Simulation summary

Calculations on diffusion of the B interstitial or interstitialcy along the Σ9 (221)[1-10] symmetric tilt grain boundary in diamond-cubic Si (charge 0) with PBEsol (remark: not checked against measurements) yield a ΔE_seg (reference: same defect in bulk Si, < 0 favors segregation) of -0.83 eV.